{"compound": "Mg2 Rh1 Si2 (311̄) surface", "space_group": "C2/m, monoclinic", "method": "DFT (r2SCAN)", "surface energy [J/m²]": 1.21}
{"compound": "I8 Pb1 Tl6", "space_group": "R3̄, rhombohedral", "system": "neutral missing I atom", "method": "r²SCAN+rVV10", "change of the net moment by a vacancy [μB]": 1}
{"compound": "Ra2HoBiO6", "space_group": "Fm-3m", "method": "hybrid DFT (HSE06)", "remark": "4f levels left out", "calculated band gap [eV]": 3.43}
{"compound": "Ge1 S3 Tl2", "space_group": "P1̄, triclinic", "experimental value": "band gap 2.3 eV", "method": "hybrid DFT (HSE06)", "calculated least direct gap [eV]": 2.65, "calculated band gap with spin-orbit coupling [eV]": 2.32}